Simulation summary

| Crystal | Space group | System | Functional | Remark | Result |
|---|---|---|---|---|---|
| monoclinic Al3Ag3Co2 | Cm | - | HSE03 | - | calculated bandgap 0.00 eV |
| orthorhombic NiPuC2 | Amm2 | (010) surface plane, 4.5 Å slab | DFT (r2SCAN) | - | average DOS within approximately ±0.2 eV of the Fermi level 0.738 states/eV per atom; spin polarization near EF 76.08 %; maximum spin magnetic moment on a single atom 5.119 Bohr magnetons |
| tetragonal Ga2Pd9Ta | P4/mmm | neutral point defect Vac_Ta, supercell of 48 atoms | DFT (PBEsol) | doubtful | average DOS within approximately ±0.4 eV of the Fermi level 0.658 states/eV per atom |
| trigonal IrCdRbCl6 | P312 | (11-20) surface plane, 6.5 Å slab | r2SCAN+rVV10 | - | EA 5.32 eV |
| monoclinic ZnHgBe2S4 | Cm | neutral point defect Be_Zn, supercell of 32 atoms | v2-sregTM | - | calculated largest energy gap near the Fermi level 2.042 eV; calculated energy separation between the highest filled and lowest empty states 2.042 eV |
| ScNbO4 | C2/c | (010) surface, 5.2 Å film | DFT (r2SCAN) | doubtful: the cells may differ in a second way, such as a distortion that only some of them made, so their differences needn't come from the stated change | ionization energy 6.91 eV |
| trigonal InCdRbBr6 | P312 | - | DFT (LDA) | doubtful: it relaxed to a cell whose proportions differ from the given one's by over 8% | V/N 31.5 A^3/atom |
| monoclinic In3NPSb | Cm | neutral point defect P_N (site 2 of 2), supercell of 36 atoms | r2SCAN+D3(BJ) | - | average DOS within approximately ±0.4 eV of the Fermi level 0.111 states/eV per atom |
| orthorhombic thallium manganese trichloride (TlMnCl3) | Pnma | (010) surface plane, 7.5 Å slab | DFT (r2SCAN) | - | ionization energy 6.26 eV |
| tetragonal In3MgBa | I4mm | neutral point defect C_i, supercell of 25 atoms | DFT (r2SCAN) | - | average DOS within approximately ±0.4 eV of the Fermi level 0.395 states/eV per atom |
| trigonal HgCd2SeTe2 | P3m1 | neutral point defect H_i, 36 atoms per supercell, pure elements as reference | DFT (r2SCAN) | doubtful | defect formation enthalpy ΔHf 1.52 eV |
| WSTe | - | neutral point defect Te_W (12-fold site) in a sheet, supercell of 36 atoms | hybrid DFT (HSE06) | - | ionization energy 5.01 eV |
| hexagonal CuMgBa | P-62m | - | DFT (PBEsol) | - | V/N 27.2 A^3/atom |
| rhombohedral Sn2NaKCl6 | R3 | neutral point defect Na_Sn (6-fold site), 30 atoms per supercell, pure elements as reference | PBEsol+D3 | doubtful: it includes the strain energy of another functional's geometry | defect formation enthalpy ΔHf -1.13 eV |
| monoclinic RhIrCo2Y2 | C2/m | - | PBEsol+SOC | not the ground state | calculated bandgap 0.00 eV |
| Ba2AgO4 | I4/mmm | - | DFT (LDA) | doubtful: it includes the strain energy of another functional's geometry | heat of formation -1.98 eV atom⁻¹ |